Calculations on the (101) surface of PtIn2 [I4/mcm] (4.2 Å film) with DFT-PBEsol yield a surface energy of 0.9 J/m2.

Calculations on Nb3B2 [#127] with r2SCAN+SOC yield a density of states within about 0.4 eV of the Fermi level of 0.291 states/eV per atom.

Calculations on the (11-20) facet of Ga3AlN4 [#160] (4.7 Å thin film) with DFT-HSE06 yield a mean distance to the nearest neighbour of 1.847 Å, a distance between the film's outermost nuclei of 3.261 Å and a shortest distance between two atoms of 1.784 Å.

Calculations on Mo2As2P [#44] with DFT-r2SCAN yield an energy of formation of -0.3 eV/atom.

With OFR2, we obtain for Li2CuAgO4 [#25] a calculated band gap of 0.0 eV.

With DFT-HSE06, we obtain for a zirconium atom occupying a calcium lattice site (Zr_Ca) (site 2 of 2) in two-layer pseudowollastonite (calcium metasilicate) [#15] (1-in-6 replacement) a calculated widest gap near the Fermi level of 5.302 eV, a calculated gap between filled and empty levels of 0.982 eV and a net spin moment of the cell of 2 μB.

Calculations on Ta substituting for Al in Ti2AlN [P63/mmc] (1 in 8) with DFT-r2SCAN yield a lattice constant a of 2.972 Å, a lattice constant c of 13.74 Å, a mean distance from the doped site to its 12 nearest neighbours of 2.920 Å and a change in volume per atom of 0.463 %.

With DFT-r2SCAN, we obtain for TaRhCuGa [F-43m] a volume of 14 Å³/atom.

With DFT-r2SCAN, we obtain for a scandium atom occupying an yttrium lattice site (Sc_Y) (next to 6 S) in Y3SeS2 [#164] (1-in-12 replacement) a lattice constant a of 3.945 Å, a lattice constant c of 9.682 Å, a mean distance from the doped site to its 6 nearest neighbours of 2.690 Å and a change in volume per atom of -1.214 %.

With PET-OMat-S (machine-learned potential), we obtain for a neutral tin antisite on the indium site (Sn_In) (10-fold site) in Ba2Sr3In5Sn [#187] (supercell size: 33 atoms, reference: pure elements) a defect formation energy of -0.3 eV.

Calculations on Co3Cu5 [#166] with DFT-r2SCAN yield a net moment of 0.7 μB/atom.

With DFT-HSE06, we obtain for S substituting for Ge in antifluorite Mg2Ge [Fm-3m] (25% S) a calculated widest gap near the Fermi level of 0.206 eV and a calculated gap between filled and empty levels of 0.000 eV. In experiments on undoped Mg2Ge (Fm-3m), the band gap is 0.57 eV (0 K, indirect).